DFT results

Ra3EuNb2O9 [P-3m1] / r²SCAN / on-site magnetic moment m_Eu: 6.44 μ_B / on-site magnetic moment m_Nb: 0.08 μ_B
SrPdAu11 [C2/m] / r²SCAN / 400–700 nm absorption cross section per volume of a sphere in water in the small-particle limit: 24 μm²/μm³ / 700–1350 nm absorption cross section per volume of a sphere in water in the small-particle limit: 4.5 μm²/μm³
K3NaZn2Ge2 [Pm] / r²SCAN / effective electron mass in the b direction: 0.34 mₑ / electron effective mass along an axis tilted 13 degrees from [10−1]: 0.89 mₑ / electron effective mass along an axis tilted 15 degrees from [101]: 1.1 mₑ
tetragonal CaRh4Ge6 [I-42m] / r²SCAN / imaginary part of the interband dielectric function at 3 eV: 19 / imaginary part of the interband dielectric function at 5 eV: 9.3
MnFe3P4 [Pm] / r²SCAN / 44 component of the elastic stiffness tensor in Voigt notation: 148 GPa / 55 component of the elastic stiffness tensor in Voigt notation: 151 GPa / 66 component of the elastic stiffness tensor in Voigt notation: 151 GPa / 15 component of the elastic stiffness tensor in Voigt notation: 4.5 GPa / 25 component of the elastic stiffness tensor in Voigt notation: 4.2 GPa / 35 component of the elastic stiffness tensor in Voigt notation: 7.6 GPa
triclinic C8H5CuN7O2 [P-1] / HSE06 / calculated smallest valence-to-conduction band separation at the same k-point: 3.56 eV
trigonal RbKNa2O2 [P-3m1] / r²SCAN / average electron effective mass: 0.38 mₑ
rhombohedral Mg2BiS [R-3m] / r²SCAN / bulk modulus B: 58 GPa